DFT results

Task: estimate the DFT (PBEsol) result for the monoclinic KTlS (100) surface (P21/m, no. 11) (11.1 Å thick film).
Answer: E_surf 0.19 J/m2

Q: What does HSE06 hybrid DFT give for the tetragonal Hf3TaRh2 (110) surface (P4/mmm, no. 123) (4.6 Å thick film) (remark: doubtful: it includes the strain energy of another functional's geometry)?
A: The E_surf is 1.81 J/m2.

Q: What does optB88-vdW give for the L12 TaRh3 (111) surface (17.8 Å thick film) (remark: doubtful: it includes the strain energy of another functional's geometry)?
A: The E_surf is 2.66 J/m2.

Q: What does optB88-vdW give for the tetragonal Ir5Co4 (110) surface (I4/mmm, no. 139) (11.0 Å thick film) (remark: not the ground state; doubtful: it includes the strain energy of another functional's geometry)?
A: The E_surf is 3.27 J/m2.

Task: estimate the r2SCAN meta-GGA result for the (001) surface of Pd6CuAl2 (Fmmm) (12.1 Å film).
Answer: E_surf 1.64 J/m2

Q: What does r²SCAN+rVV10 give for the tetragonal SnTe3 (110) surface (P4/mmm, no. 123) (9.4 Å thick film) (remark: doubtful: it includes the strain energy of another functional's geometry)?
A: The E_surf is 0.30 J/m2.

Task: estimate the DFT (PBEsol) result for the tetragonal Ir4Co (110) surface (I4/m, no. 87) (12.6 Å thick film).
Answer: E_surf 3.51 J/m2

Q: What does SevenNet-l3i5 (machine-learned potential) give for the rhombohedral CaPuO4 (11-20) surface (R-3m, no. 166) (3.8 Å thick film)?
A: The E_surf is 0.53 J/m2.